DFT results

TaMoRu3Pt3 (P-6m2, no. 187), copper substitutional on platinum, 1 of 9 replaced; LDA (remark: doubtful: it includes the strain energy of another functional's geometry); substitution energy 1.04 eV
Zn3Ga2Si3N8 (Cmm2, no. 35), aluminum substitutional on zinc (4-fold site), 1 of 6 replaced; B3PW91 (remark: doubtful); net spin moment of the cell 0.000 μB; largest spin moment on one atom 0.000 μB
MnNiN2 (I-42d, no. 122), iron substitutional on nickel, 1 of 8 replaced; HSE06; density of states within about 0.4 eV of the Fermi level 0.450 states/eV per atom
Ta5Pd (P4/mmm, no. 123), neutral helium at an interstitial site, 24-atom host supercell; HSE06; density of states within about 0.4 eV of the Fermi level 0.724 states/eV per atom
SnSi3 (Pm), neutral Si vacancy (site 2 of 9), 24-atom cell; r²SCAN; mean outward shift of the defect site's first shell of neighbours -0.579 Å; largest shift of a host atom 2.197 Å
SrAuAg (P-6m2), (11-20) surface, 9.4 Å film; HSE06; work function 3.27 eV
Re2SeTe3 (P-1, no. 2), atomically thin sheet, number of layers: 2; BEEF-vdW; hole mass (harmonic mean over directions) 1.847 m_e
RuIr2Co (I4/mmm, no. 139), (100)-oriented surface, slab thickness = 5.6 Å; PBEsol (remark: doubtful); mean distance to the nearest neighbour 2.574 Å; distance between the film's outermost nuclei 3.611 Å; shortest distance between two atoms 2.550 Å
MgPbSn2Te4 (P2/m, no. 10), bismuth substitutional on tin (site 1 of 2), 1 of 8 replaced; r²SCAN (remark: doubtful: the k-mesh, or the interpolation on it, may be too coarse); mean distance from the doped site to its 6 nearest neighbours 3.250 Å
SrCaAu2Zn2 (P-3m1); r²SCAN; volume 23.3 Å³ per atom
Rh5Pd (P4/mmm, no. 123), (110)-oriented surface, slab thickness = 7.6 Å; PBEsol; density of states within about 0.2 eV of the Fermi level 1.817 states/eV per atom
Sc5Au4In (P4/mmm, no. 123), (101)-oriented surface, slab thickness = 6.6 Å; r²SCAN; work function 3.60 eV
beta-molybdenum disilicide; LDA; onset of strong absorption (10 per μm) 1.175 eV; reflectance at 589 nm 54.22 %; refractive index at 589 nm 4.948; extinction coefficient at 589 nm 2.802; refractive index at 193 nm 2.137; extinction coefficient at 193 nm 3.718; vs measured: MoSi2 (I4/mmm): refractive index = 4.732 (along c)
NbIr (P4/mmm, no. 123), barium substitutional on niobium, 1 of 16 replaced; r²SCAN; density of states within about 0.4 eV of the Fermi level 0.761 states/eV per atom
InGa2BAs4 (Cm); LDA (remark: doubtful: it includes the strain energy of another functional's geometry); formation energy -0.08 eV per atom
Pd5SnSe2, neutral selenium-on-tin antisite defect in a sheet, 32-atom host supercell; HSE06; work function 5.08 eV
CaMnIrGe2 (I-4m2), (100) surface, 8.0 Å film; r²SCAN; density of states within about 0.2 eV of the Fermi level 0.443 states/eV per atom; spin polarisation near the Fermi level 11.41 %; largest spin moment on one atom 3.727 μB
Ba2TiNbO6 (Fm-3m, no. 225), lead substitutional on titanium, 1 of 4 replaced; vdW-DF3-opt1; density of states within about 0.4 eV of the Fermi level 0.124 states/eV per atom
Ag3Cu2Al5 (Cm, no. 8), neutral aluminum vacancy (next to 4 Ag, 6 Al and 2 Cu), 30 atoms per supercell, pure elements as reference; PBEsol+D3(BJ) (remark: doubtful: it includes the strain energy of another functional's geometry); formation energy 0.84 eV
BaMg2Ge2 (I4/mmm, no. 139), tin substitutional on magnesium, 1 of 10 replaced; LDA (remark: doubtful: it includes the strain energy of another functional's geometry); substitution energy 0.52 eV
platinum digermanide (PtGe2) (Pnnm, no. 58), (110)-oriented surface, slab thickness = 12.7 Å; HSEsol; density of states within about 0.4 eV of the Fermi level 0.264 states/eV per atom
MgY2AlN (P4/mmm), neutral Y vacancy, 30-atom cell; PBEsol; density of states within about 0.4 eV of the Fermi level 0.470 states/eV per atom
Cu2CoBr4 (I-42m, no. 121); HSE06; formation energy -0.78 eV per atom
Hf2VS6 (R-3, no. 148), atomically thin sheet, 1-layer-thick film; rVV10; formation energy -1.31 eV per atom
Mn3Pt2Ni5 (Pmmm, no. 47), (110)-oriented surface, slab thickness = 8.4 Å; HSE03; computed band gap 0.00 eV
Rb2PdF2Cl2 (Cmmm), S substituting for Cl, 1 in 8; r²SCAN; net spin moment of the cell 1 μB; largest spin moment on one atom 0.457 μB
fcc platinum, (111)-oriented surface, slab thickness = 9.0 Å; r²SCAN; surface energy 1.70 J/m²; vs measured: Pt (Fm-3m): mean surface energy = 2.28 J/m² (solid at melting point)
breyite (CaSiO3) (P-1); LDA (remark: doubtful: it includes the strain energy of another functional's geometry); formation energy -3.38 eV per atom; vs measured: formation enthalpy = -1630 kJ/mol (wollastonite, 298 K, derived from reaction equilibria, phase equilibrium experiments)
AuAlS2 (P42/m, no. 84), (101)-oriented surface, slab thickness = 12.5 Å; r²SCAN; computed smallest direct gap 2.895 eV
TaNb8 (I4/mmm, no. 139), (100)-oriented surface, slab thickness = 4.9 Å; r²SCAN+SOC; computed band gap 0.00 eV
Li2AcBS4 (I-42m, no. 121), (100)-oriented surface, slab thickness = 15.8 Å; HSE06; ionization energy 6.63 eV
Pt3Ni5Ge3Si5 (Cm, no. 8), cobalt substitutional on nickel (next to 3 Ge, 3 Ni, 1 Pt and 3 Si), 1 of 10 replaced; MACE-MPA-0 (machine-learned potential); substitution energy -0.13 eV